Calculated properties

Bi-doped SiGe (F-43m, 2.2×10²⁰ cm⁻³, 0.926% of Si sites substituted), ordered alloy, periodic array of neutral dopants, at the undoped r2SCAN lattice, no spin-orbit coupling; TASK on r2SCAN geometries (remark: not checked against measurements); height of the L valley above the bottom of the conduction band in the pure host 0.541 eV; doping-induced shift of the L valley relative to the conduction band edge 0.005 eV
Bi-doped SiGe (F-43m, 7.3×10²⁰ cm⁻³, 3.12% of Ge sites substituted), ordered alloy, periodic array of neutral dopants, at the undoped r2SCAN lattice, no spin-orbit coupling; LAK on r2SCAN geometries (remark: not checked against measurements); height of the L valley above the bottom of the conduction band in the pure host 0.451 eV; doping-induced shift of the L valley relative to the conduction band edge 0.040 eV